DFT results

- D03 Fe3Ga: PBEsol+DMFT at 600 K with a fixed double counting magnetic ions' share of the states at the poorer edge of the gap by DMFT, taken as 0 if there is no gap or a wide band sets it 0.00 %, mean lasting moment of the Fe atoms by DMFT 1.57 μB